{"formula": "isolated gold adatom at a B step on Au(111)", "xc": "transition-state theory on RPBE with r2SCAN+rVV10's prefactor", "remark": "the same calculation in r2SCAN+rVV10 missed its lab check on barriers", "rate per path of hopping on the terrace (25 °C) [s⁻¹]": 3.1e+10, "rate per path of hopping on the terrace (100 °C) [s⁻¹]": 6.6e+10}
{"formula": "Ir/Ir(111), single adatom at a B-type step with alternating Ir and Mn edge atoms", "xc": "transition-state theory on RPBE with PBEsol's prefactor", "remark": "the same calculation in r2SCAN+rVV10 missed its lab check on barriers; the adatom is metastable, as it's lower once it enters or rearranges the surface; the added element's arrangement is assumed", "rate per path of hopping on the terrace (25 °C) [s⁻¹]": 2.1e+06, "rate per path of hopping on the terrace (100 °C) [s⁻¹]": 3.6e+07, "rate per path of hopping on the terrace (250 °C) [s⁻¹]": 8.7e+08, "rate per path of hopping on the terrace (400 °C) [s⁻¹]": 5.1e+09}
{"formula": "homoepitaxial Cu adatom at a close-packed step of Cu(100), Ge solute atoms sitting in every other site of the step edge", "xc": "transition-state theory on PBEsol with r2SCAN+rVV10's prefactor", "remark": "the same calculation in r2SCAN+rVV10 missed its lab check on barriers; the added element's arrangement is assumed", "rate per path of hopping on the terrace (25 °C) [s⁻¹]": 61, "rate per path of hopping on the terrace (100 °C) [s⁻¹]": 8900, "rate per path of hopping on the terrace (250 °C) [s⁻¹]": 2.6e+06, "rate per path of hopping on the terrace (400 °C) [s⁻¹]": 6.2e+07}
{"formula": "homoepitaxial Mo adatom at a close-packed step of Mo(110), Ru solute atoms sitting in every other site of the step edge", "xc": "transition-state theory on r2SCAN+rVV10", "remark": "this method missed its lab check on barriers; the slab's magnetism may be an artefact; the added element's arrangement is assumed", "rate per path of hopping on the terrace (25 °C) [s⁻¹]": 1.8, "rate per path of hopping on the terrace (100 °C) [s⁻¹]": 490, "rate per path of hopping on the terrace (250 °C) [s⁻¹]": 280000, "rate per path of hopping on the terrace (400 °C) [s⁻¹]": 9.6e+06}